First-principles data

reaction 3/10 Mo3Si(s) + MoCl5(g) → 19/10 MoCl2(s) + 3/10 SiCl4(g) by rev-vdW-DF2 (remark: this method missed its lab check, putting depositions too far uphill) → electronic reaction energy -2.72 eV, reaction free energy with each gas at 1 bar (200 °C) -1.80 eV, reaction free energy with each gas at 1 bar (300 °C) -1.62 eV, reaction free energy with each gas at 1 bar (400 °C) -1.44 eV
gaseous RuH(PF3), name: hydrido(trifluorophosphine)ruthenium by binary-encounter-Bethe (BEB) theory on Hartree-Fock orbitals with an ωB97M-V threshold (remark: not checked against measurements; Hartree-Fock's electronic state may differ from DFT's) → total electron-impact ionization cross section at 70 eV 11.5 Å², total electron-impact ionization cross section at 100 eV 11.7 Å², total electron-impact ionization cross section at 200 eV 10.0 Å², total electron-impact ionization cross section at 500 eV 6.30 Å², total electron-impact ionization cross section at 1000 eV 3.93 Å²
CoSi₂ (space group Fm3̄m), substitutional Cr impurity at the Si site by r²SCAN → relaxation volume (192-site supercell) 0.4 Å³, distance from the defect atom to the nearest Co atom 2.26 Å, Bader charge of the Cr defect atom 0.84 e
gaseous Te(NMe2)(OH), name: (dimethylamido)(hydroxo)tellurium by ωB97M-V//ωB97X-D3(BJ) → change in the cation's energy on relaxing from the neutral's geometry -0.63 eV
amorphous SiO₂ with 4.1×10¹⁴ OH/cm², reaction O-H* + Hf(NO3)4 → O-Hf(NO3)3* + HNO3 at a full inhibitor layer of bis(dimethylamino)dimethylsilane (bound by SiMe2(NMe2)2 + H* → SiC4H12N* + C2H7N; 2.1 per nm²), less one molecule per cell,, at a gas pressure of 10 Pa, in a 1.45 nm² simulation cell by transition-state theory on optB88-vdW//r2SCAN+rVV10 (remark: not checked against measurements; one patch of a glass that a learned potential made; the reference layer relaxed to a lower form; the slab has a lower form; with estimated vibrations) → log10 of the net rate per site in s⁻¹, ignoring competing reactions (150 °C) 4.0, log10 of the net rate per site in s⁻¹, ignoring competing reactions (250 °C) 3.8, log10 of the net rate per site in s⁻¹, ignoring competing reactions (350 °C) 3.2
a-InGaZnO₄:H_i, in charge state -1, bonded as H–O(In)2 with O–In distances 2.19, 2.27 Å, next O 1.92 Å from H by r²SCAN (remark: a learned potential made the glass; this method's wavenumbers just missed their lab check) → harmonic O-H stretch wavenumber 3420 cm-1, O-H bond length 0.981 Å, Bader charge of H 0.59 e
the aqueous cleavage of the Si-O bond of Si(OSiH3)F2-OSiH3 (a cluster model of SiO2) by HF, 4 further explicit waters, etchant at 1 mol/L, an alternative to the lowest path found, associative path by r2SCAN-D4/SMD//B3LYP-D4 (remark: this method missed its lab check) → Gibbs energy barrier at 25 °C (largest rise from the reactants or any minimum reached first) 45.6 kJ/mol
Rh (space group Fm-3m), free-standing 1.71 nm thick (100) film, 9 atomic layers, 300 K, current along [011] by r²SCAN (remark: not checked against measurements) → ballistic conductance per width (Fermi level shifted by -0.2 eV) 40.1 G₀/nm, ballistic conductance per width (Fermi level shifted by -0.1 eV) 37.9 G₀/nm, ballistic conductance per width (Fermi level shifted by +0.1 eV) 40.6 G₀/nm, ballistic conductance per width (Fermi level shifted by +0.2 eV) 40.3 G₀/nm